[hybrid DFT (HSE06)] Cd4ZnO5 in R3m: energy of formation = -1.07 eV/atom